DFT results

* zinc-blende ZnS (F-43m), Ag on Zn's site next to Cl on S's site, charge 0, atom: Cl with 3 Zn at 2.47 Å and 1 Ag at 2.83 Å, part of the defect: HSE06 ΔSCF on r2SCAN geometries (remark: such values missed their lab check, which had only other elements) Cl 2p core-level binding energy shift relative to substitutional Cl on the S site in charge state +1 -0.58 eV